Computed values

Crystal	Case	Functional	Remark	Gibbs energy of reaction at 25 °C [kJ/mol]
the aqueous reaction HOOCCOOH + Ti(OH)3(OTi(OH)3) → Ti(OH)3(OC(O)(C(O)(OH))) + Ti(OH)4	undissociated molecules at 1 mol/L in pure water, no explicit solvent	r2SCAN-D4/SMD//B3LYP-D4	checked against only a few measurements	10.8